DFT results

1. MgIn2GeN4 (I-42m, tetragonal), -1.5% equibiaxial strain in (100), other strain components zero: PET-OMAD-S (machine-learned potential) lowest zone-centre optic mode frequency (negative when imaginary) 135.0 cm^-1
2. LaInF6 (Fm-3m), -1% biaxial strain in the (001) plane: DFT (r2SCAN) lowest zone-centre optic mode frequency (negative when imaginary) -58.05 cm^-1, average electronic part of the relative permittivity 1.964, n∞ (orientational average) 1.401, Δn (ne − no) 0.000
3. Ta2NbWO6 (R3, rhombohedral): DFT (PBEsol) lowest zone-centre optic mode frequency (negative when imaginary) 115.7 cm^-1
4. Ti3Ta3C4Si2 (P3m1, trigonal): DFT (PBEsol) lowest zone-centre optic mode frequency (negative when imaginary) 63.70 cm^-1, ρph(300 K) in the ab plane 21.31 micro-ohm cm, c-axis resistivity due to electron-phonon scattering at 300 K 56.90 micro-ohm cm, EPC constant λ 0.411, average distance an electron travels between collisions at 300 K 7.083 nm
5. TaVNi6 (Cmmm, orthorhombic), +2% strain applied along the [100] axis: DFT (PBEsol) lowest zone-centre optic mode frequency (negative when imaginary) 111.3 cm^-1
6. Cd4MgSeTe4 (R3m, rhombohedral): PET-OMat-S (machine-learned potential) lowest zone-centre optic mode frequency (negative when imaginary) 19.93 cm^-1, average lattice thermal conductivity at 300 K 3.882 W/mK, lattice thermal conductivity κ⊥ (normal to c) at 300 K 4.078 W/mK, average lattice thermal conductivity of the isotopically pure crystal at 300 K 3.941 W/mK
7. baddeleyite-type TiO2, +3% equibiaxial strain in (001), other strain components zero: DFT (PBEsol) lowest zone-centre optic mode frequency (negative when imaginary) 128.0 cm^-1
8. Nb2WVC4 (P3m1, trigonal): DFT (PBEsol) lowest zone-centre optic mode frequency (negative when imaginary) 79.28 cm^-1, ρph(300 K) in the ab plane 43.22 micro-ohm cm, c-axis resistivity due to electron-phonon scattering at 300 K 144.1 micro-ohm cm, EPC constant λ 1.055, average distance an electron travels between collisions at 300 K 1.827 nm
9. CaZrBi2 (R-3m, rhombohedral), -2.4% strain applied along the [1-100] axis: DFT (r2SCAN) lowest zone-centre optic mode frequency (negative when imaginary) 86.26 cm^-1
10. TiZnAl (P-6m2): hybrid DFT (HSE06) lowest zone-centre optic mode frequency (negative when imaginary) 103.3 cm^-1
11. V5Ru (Cmmm, orthorhombic), +1.5% equibiaxial strain in (100), other strain components zero: DFT (r2SCAN) lowest zone-centre optic mode frequency (negative when imaginary) 201.8 cm^-1
12. TaRhPdAg (Pmmm, orthorhombic): hybrid DFT (HSE06) lowest zone-centre optic mode frequency (negative when imaginary) 78.93 cm^-1
13. In2TiF6 (C2/m, monoclinic), sheared by +1.5% between the [001] and [010] axes: DFT (PBEsol) lowest zone-centre optic mode frequency (negative when imaginary) 31.41 cm^-1, average electronic part of the relative permittivity 4.008, n∞ (orientational average) 2.002
14. In3GaP3As (Cm, monoclinic), ε_biax = +2.4% in the (001) plane: DFT (r2SCAN) lowest zone-centre optic mode frequency (negative when imaginary) 55.17 cm^-1
15. SrNbNO2 (Ima2, orthorhombic): hybrid DFT (HSE06) lowest zone-centre optic mode frequency (negative when imaginary) -76.76 cm^-1
16. Mg5CdZn4Sn2 (I4/mmm), +1.6% biaxial strain in the (001) plane: DFT (r2SCAN) lowest zone-centre optic mode frequency (negative when imaginary) 23.60 cm^-1
17. YAuSn (P63mc, hexagonal): MACE-MPA-0 (machine-learned potential) lowest zone-centre optic mode frequency (negative when imaginary) 63.88 cm^-1
18. ordered Mg0.8Hg0.2O (I4/m, tetragonal): PET-MAD-S 1.6 (machine-learned potential) lowest zone-centre optic mode frequency (negative when imaginary) 99.10 cm^-1
19. CdIn4P4Se (R3m, rhombohedral), sheared by +1.2% between the [1-100] and [11-20] axes: DFT (r2SCAN) lowest zone-centre optic mode frequency (negative when imaginary) 32.61 cm^-1
20. Mg2HgZn5Se8 (P3m1, trigonal), +3% strain along the [11-20] axis, no transverse cell relaxation: DFT (r2SCAN) lowest zone-centre optic mode frequency (negative when imaginary) 18.25 cm^-1
21. Mg2Ir3Sb (P-3m1): PET-MAD-S 1.6 (machine-learned potential) lowest zone-centre optic mode frequency (negative when imaginary) 100.4 cm^-1
22. WMoRu5Rh (Amm2, orthorhombic): SevenNet-0 (machine-learned potential) lowest zone-centre optic mode frequency (negative when imaginary) 33.06 cm^-1
23. PtNiCuAl3 (Amm2, orthorhombic): DFT (PBEsol) lowest zone-centre optic mode frequency (negative when imaginary) 106.5 cm^-1
24. PtCu3 (Pm-3m), +2.4% biaxial strain in the (001) plane, other dimensions held: DFT (r2SCAN) lowest zone-centre optic mode frequency (negative when imaginary) 123.8 cm^-1